First-principles data

Task: estimate the r2SCAN+rVV10, for the best-conducting or the mean polarisation result for Ni3In2S2 (R-3m) (remark: above a zero of ε1 at 1.55 eV that is too damped to count).
Answer: ħω_p of the lowest plasmon (most conductive polarisation or polarisation average) 15.81 eV

Q: What does r2SCAN+rVV10, for the best-conducting or the mean polarisation give for Na3SnSb2 (Cmmm)?
A: The ħω_p of the lowest plasmon (most conductive polarisation or polarisation average) is 3.46 eV.

Task: estimate the r2SCAN+rVV10, for the best-conducting or the mean polarisation result for CaAc2Te7 (Cmmm).
Answer: ħω_p of the lowest plasmon (most conductive polarisation or polarisation average) 2.38 eV

Q: What does PBE, for the best-conducting or the mean polarisation give for BaSrMg4 (P6_3mc) (wavelength: 633, thickness: 10)?
A: The ħω_p of the lowest plasmon (most conductive polarisation or polarisation average) is 8.76 eV.

Task: estimate the PBE, for the best-conducting or the mean polarisation result for PtZnGa (F-43m) (wavelength: 532, thickness: 10).
Answer: ħω_p of the lowest plasmon (most conductive polarisation or polarisation average) 14.04 eV

Q: What does r2SCAN+rVV10, for the best-conducting or the mean polarisation give for 2H-TaS2 (P63/mmc)?
A: The ħω_p of the lowest plasmon (most conductive polarisation or polarisation average) is 0.83 eV.

Q: What does r2SCAN, for the best-conducting or the mean polarisation give for MoI4F2 (I4/mmm)?
A: The ħω_p of the lowest plasmon (most conductive polarisation or polarisation average) is 4.90 eV.

Q: What does r2SCAN, for the best-conducting or the mean polarisation give for alpha-RhBi2?
A: The ħω_p of the lowest plasmon (most conductive polarisation or polarisation average) is 15.10 eV.

Task: estimate the r2SCAN, for the best-conducting or the mean polarisation result for LuIrGe (Pnma).
Answer: ħω_p of the lowest plasmon (most conductive polarisation or polarisation average) 18.40 eV

Task: estimate the r2SCAN, for the best-conducting or the mean polarisation result for TaWTe2 (P-6).
Answer: ħω_p of the lowest plasmon (most conductive polarisation or polarisation average) 20.01 eV

Task: estimate the r2SCAN, for the best-conducting or the mean polarisation result for YAgSn (P6_3mc) (remark: above a zero of ε1 at 0.38 eV that is too damped to count).
Answer: ħω_p of the lowest plasmon (most conductive polarisation or polarisation average) 12.88 eV

Q: What does r2SCAN, for the best-conducting or the mean polarisation give for CaGe4Sb3Te2 (R-3m) (remark: above a zero of ε1 at 1.38 eV that is too damped to count)?
A: The ħω_p of the lowest plasmon (most conductive polarisation or polarisation average) is 16.58 eV.

Task: estimate the r2SCAN, for the best-conducting or the mean polarisation result for CaYPt2 (Fm-3m) (remark: above a zero of ε1 at 3.19 eV that is too damped to count).
Answer: ħω_p of the lowest plasmon (most conductive polarisation or polarisation average) 10.92 eV

Task: estimate the r2SCAN+rVV10, for the best-conducting or the mean polarisation result for Ba3Bi5Sb4 (P4/mmm).
Answer: ħω_p of the lowest plasmon (most conductive polarisation or polarisation average) 12.48 eV

Task: estimate the r2SCAN, for the best-conducting or the mean polarisation result for NiHgIn4 (Cmmm).
Answer: ħω_p of the lowest plasmon (most conductive polarisation or polarisation average) 11.75 eV

Q: What does r2SCAN, for the best-conducting or the mean polarisation give for Nb2N3 (Immm)?
A: The ħω_p of the lowest plasmon (most conductive polarisation or polarisation average) is 13.82 eV.

Q: What does r2SCAN, for the best-conducting or the mean polarisation give for CaCr2B6 (Immm) (remark: above a zero of ε1 at 1.27 eV that is too damped to count)?
A: The ħω_p of the lowest plasmon (most conductive polarisation or polarisation average) is 20.96 eV.

Q: What does r2SCAN, for the best-conducting or the mean polarisation give for YPt2Al2 (I4/mmm)?
A: The ħω_p of the lowest plasmon (most conductive polarisation or polarisation average) is 16.18 eV.

Q: What does r2SCAN, for the best-conducting or the mean polarisation give for YCr2Si2C (P4/mmm)?
A: The ħω_p of the lowest plasmon (most conductive polarisation or polarisation average) is 18.54 eV.

Task: estimate the r2SCAN, for the best-conducting or the mean polarisation result for NaPtSb (F-43m).
Answer: ħω_p of the lowest plasmon (most conductive polarisation or polarisation average) 12.30 eV

Task: estimate the r2SCAN, for the best-conducting or the mean polarisation result for Mg2InGa (P4/mmm).
Answer: ħω_p of the lowest plasmon (most conductive polarisation or polarisation average) 12.31 eV

Task: estimate the r2SCAN, for the best-conducting or the mean polarisation result for LiMgIn2 (I4/mmm).
Answer: ħω_p of the lowest plasmon (most conductive polarisation or polarisation average) 11.52 eV

Q: What does r2SCAN, for the best-conducting or the mean polarisation give for Sc2Zr2N2S3 (R-3m)?
A: The ħω_p of the lowest plasmon (most conductive polarisation or polarisation average) is 18.85 eV.

Q: What does r2SCAN, for the best-conducting or the mean polarisation give for Nb3Mo2 (I4/mmm)?
A: The ħω_p of the lowest plasmon (most conductive polarisation or polarisation average) is 11.03 eV.